Hf2TiN3 (I4/mmm) by OFR2 → calculated Eg 0.00 eV